DFT results

* amorphous HfO2 film surface with an areal OH density of 6.7/nm², reaction HfCl4 → HfCl3* + Cl* at a full inhibitor layer of dichlorodimethylsilane (bound by SiMe2Cl2 + H* → SiC2H6Cl* + HCl; 3.3 per nm²), cell footprint 1.19 nm²: r2SCAN+rVV10 (remark: not checked against measurements; one patch of a glass that a learned potential made) reaction energy (from the separated reactants to the adsorbed products) 0.58 eV
* bare TiN(100) surface, reaction Mo(CO)6 → Mo(CO)5* + CO* at a full inhibitor layer of thiophene (bound by thiophene → C4H3S* + ½ H2; 3.9 per nm²), cell footprint 1.78 nm²: optB88-vdW//r2SCAN+rVV10 (remark: not checked against measurements; from a constrained structure, not a true saddle; the inhibitors move aside, over an unknown barrier) transition-state energy (relative to the separated reactants) 2.05 eV, shift of the transition-state energy by the inhibitor (inhibited less uninhibited surface, each at its best site) 2.87 eV